First-principles data

r2SCAN run on monoclinic Zr4Pd3Pt in #6 finished: states at the Fermi level per eV per atom of its element (Zr 4d) = 0.98, states at the Fermi level per eV per atom of its element (Pd 4d) = 0.14, states at the Fermi level per eV per atom of its element (Pt 5d) = 0.12
r2SCAN run on triclinic RbAg2(CO3)2 in #2 finished: states at the Fermi level per eV per atom of its element (Ag 4d) = 0.42, states at the Fermi level per eV per atom of its element (C 2p) = 0.003, states at the Fermi level per eV per atom of its element (O 2p) = 0.24
r2SCAN run on orthorhombic La2MgFe2 in #65 finished: states at the Fermi level per eV per atom of its element (La 5d) = 0.66, states at the Fermi level per eV per atom of its element (La 4f) = 0.072, states at the Fermi level per eV per atom of its element (Fe 3d) = 0.46
r2SCAN+rVV10 run on trigonal Co2SeS3 in #164 finished: states at the Fermi level per eV per atom of its element (Co 3d) = 0.78, states at the Fermi level per eV per atom of its element (Se 4p) = 0.94, states at the Fermi level per eV per atom of its element (S 3p) = 0.55
r2SCAN run on orthorhombic Hf2ZnB2 in #65 finished: states at the Fermi level per eV per atom of its element (Hf 5d) = 0.34, states at the Fermi level per eV per atom of its element (Zn 3d) = 0.010, states at the Fermi level per eV per atom of its element (B 2p) = 0.078
r2SCAN run on monoclinic Ba6Au3In in #11 finished: states at the Fermi level per eV per atom of its element (Ba 5d) = 0.73, states at the Fermi level per eV per atom of its element (Au 5d) = 0.022, states at the Fermi level per eV per atom of its element (In 5s) = 0.027, states at the Fermi level per eV per atom of its element (In 5p) = 1.27
r2SCAN run on orthorhombic Nb6Mn5Fe in #71 finished: states at the Fermi level per eV per atom of its element (Nb 4d) = 0.32, states at the Fermi level per eV per atom of its element (Mn 3d) = 0.36, states at the Fermi level per eV per atom of its element (Fe 3d) = 0.69
r2SCAN run on Mg4Ir2GaSi in P-6m2 finished: states at the Fermi level per eV per atom of its element (Ir 5d) = 0.52, states at the Fermi level per eV per atom of its element (Ga 4s) = 0.074, states at the Fermi level per eV per atom of its element (Ga 4p) = 0.88, states at the Fermi level per eV per atom of its element (Si 3p) = 0.58
r2SCAN run on tetragonal NiRhIr2 in #119 finished: states at the Fermi level per eV per atom of its element (Ni 3d) = 1.28, states at the Fermi level per eV per atom of its element (Rh 4d) = 1.00, states at the Fermi level per eV per atom of its element (Ir 5d) = 0.93
r2SCAN run on Ca2Ni2Ge in C2/c finished: states at the Fermi level per eV per atom of its element (Ca 3d) = 0.33, states at the Fermi level per eV per atom of its element (Ni 3d) = 0.52, states at the Fermi level per eV per atom of its element (Ge 4s) = 0.023, states at the Fermi level per eV per atom of its element (Ge 4p) = 0.65
r2SCAN+rVV10 run on monoclinic EuGdAgTe3 in #11 finished: states at the Fermi level per eV per atom of its element (Ag 4d) = 0.001, states at the Fermi level per eV per atom of its element (Eu 5d) = 0.005, states at the Fermi level per eV per atom of its element (Eu 4f) = 0.86, states at the Fermi level per eV per atom of its element (Gd 5d) = 0.006, states at the Fermi level per eV per atom of its element (Gd 4f) = 0.00, states at the Fermi level per eV per atom of its element (Te 5s) = 0.00
r2SCAN+rVV10 run on rhombohedral CrHf3Te8 in #166 finished: states at the Fermi level per eV per atom of its element (Cr 3d) = 0.11, states at the Fermi level per eV per atom of its element (Hf 5d) = 0.13, states at the Fermi level per eV per atom of its element (Te 5s) = 0.003, states at the Fermi level per eV per atom of its element (Te 5p) = 0.28